First-principles data

Q: What does HSE06 give for Sn<sub>2</sub>SeI<sub>2</sub> (R-3m)?
A: The computed monolayer bandgap E<sub>g</sub> is 1.43 eV.

Q: What does HSE06 give for YGaTe<sub>3</sub> (Ama2)?
A: The computed monolayer bandgap E<sub>g</sub> is 1.22 eV.